Computed values

rhombohedral BiAgS2 (space group R-3m, No. 166) by MACE-MPA-0 (machine-learned potential) → formation energy -0.25 eV per atom; vs experiment: BiAgS2 (phase not stated): formation enthalpy = -0.3073 eV/atom (298 K, EMF)
hexagonal AlP (space group P-6m2, No. 187) by LAK → formation energy -0.02 eV per atom; vs experiment: AlP (F-43m): formation enthalpy = -166.5 kJ/mol, or -0.8628 eV/atom (single crystal, 298 K)